DFT results

crystal & symmetry & functional & average nearest-neighbor distance around In (CN = 6) [Å] & average nearest-neighbor distance around Sc (CN = 6) [Å] \\
\hline
In2ScNa3S6 & C2/m & GGA-PBEsol & 2.631 & 2.601 \\